DFT results

* α-cristobalite SiO2(101) with 4.9 single silanols per nm², Mo atom (in Cl3HMoO2; bonded to 2 O and 3 Cl, and to O of the surface) of the adsorbed product of the step O-MoCl4* + H2O2 → O-MoCl3(OOH)* + HCl (earlier: MoCl5 binds at O-H and loses Cl as HCl), coverage 0.61 per nm²: r²SCAN+rVV10 (remark: the product may have lower forms) length of the shortest molybdenum–oxygen bond 1.90 Å, Mo-O bond length (max) 2.18 Å, length of the shortest molybdenum–chlorine bond 2.26 Å, Mo-Cl bond length (max) 2.44 Å, bond length between adsorbate Mo and surface O 1.83 Å, Δz above the uppermost heavy atom of the adsorbate-free surface 1.4 Å